crystal, space group, system, experiment, theory, remark, result
hexagonal ReB2, -, -, -, r²SCAN, -, energy of formation -0.46 eV per atom
MgHg2Te3, I-4m2, -, -, PET-OMAD-S (machine-learned potential), -, bulk modulus 36 GPa
TiMo2Al, P4/mmm, -, -, PBE, -, density of states within about 0.2 eV of the Fermi level 0.709 states/eV per atom; mean Fermi velocity 3.711 10⁵ m/s
MgZnO2, P3m1, -0.75% biaxial strain in the (0001) plane, -, MACE-MPA-0 (machine-learned potential), -, volume 12.2 Å³ per atom
Li3Sb, Fm-3m, uniaxial strain ε = -1% along [111], -, PBEsol, without LO-TO splitting, top optical phonon 357 cm⁻¹
rhombohedral BaTiO3, -, "(0001) biaxial strain, ε∥ = +1.5%, ε⊥ = 0", "unstrained BaTiO3 (tetragonal, P4mm): band gap = 3.3 eV", r²SCAN, -, calculated band gap 2.86 eV
rock-salt LuS, Fm-3m, -, -, PBEsol, doubtful, electron-phonon coupling constant λ 0.723
MgZn2S3, I-4m2, -, -, PBE+D4, -, energy of formation -1.13 eV per atom
B2 CaCd, -, -, -, r²SCAN, doubtful, mean Fermi velocity 7.189 10⁵ m/s
D022 VAl3, I4/mmm, at 6 GPa, -, PBEsol, -, calculated band gap 0.00 eV
fcc Ag, -, "biaxial ε∥ = +0.75%, (001) plane", -, PBEsol, -, "resistivity times mean free path, ρλ (along c) 8.371 10⁻¹⁶ Ω m²"
LaAuSn, P63mc, -, -, r²SCAN, doubtful, density of states within about 0.2 eV of the Fermi level 0.132 states/eV per atom
chalcopyrite-type LiPN2, -, under 15 GPa, -, PBEsol, -, lowest optical phonon at the zone centre (negative if imaginary) 366.3 cm⁻¹; mean lattice thermal conductivity at 300 K 70.96 W/(m K); lattice thermal conductivity across the c axis at 300 K 66.15 W/(m K); lattice thermal conductivity along the c axis at 300 K 80.56 W/(m K); mean lattice thermal conductivity at 300 K with a single isotope of each element 74.14 W/(m K)
Y2PS, P4/mmm, -, -, LDA, -, calculated band gap 0.00 eV
zinc blende ZnSe, -, under 1.5 GPa, ZnSe (F-43m) at ambient pressure: hole mass = 0.6 m_e (density-of-states), mBJ, -, hole mass (harmonic mean over directions) 0.395 m_e
W2Ta, P-3m1, -, -, PBE, doubtful, mean Fermi velocity 7.336 10⁵ m/s